Calculated properties

PBEsol run on Au1 Br2 Cs3 (space group No. 139) finished: lowest optical phonon at the zone centre (negative if imaginary) = 16.48 cm⁻¹
HSE06 run on Ba2 O2 Te1 (space group No. 12) finished: lowest optical phonon at the zone centre (negative if imaginary) = 54.71 cm⁻¹